Simulation summary

Compound, Space group, Case, Theory, Remark, Result
Mg3PtAu2, P4/mmm, -, DFT-r2SCAN, -, energy of formation -0.70 eV per atom
ordered Ga0.6Al0.4P, Imm2, "(100) slab, thickness t = 3.9 Å", DFT-r2SCAN, -, electron affinity 3.63 eV
Y3LuS3O4, Amm2, -, DFT-PBEsol, -, mean electron mass 0.32 electron masses
PtCu2Al2, P3m1, -, r²SCAN+SOC, doubtful: it includes the strain energy of another functional's geometry, energy of formation -0.48 eV per atom
PtAuAl4, P4/mmm, "Cd substituting for Al, 1 in 16", SCAN+rVV10, doubtful: it includes the strain energy of another functional's geometry, substitution energy 1.36 eV
ScTiIr, Pnma, "(100) slab, thickness t = 9.7 Å", DFT (LDA), -, density of states within about 0.2 eV of the Fermi level 1.164 states/eV per atom
ZrSiP2, P1, "Te substituting for P (next to 1 Si), 1 in 14", DFT-HSE06, -, substitution energy 1.80 eV
Ga2AlB5N8, R3m, -, DFT-HSE06, -, energy of formation -0.72 eV per atom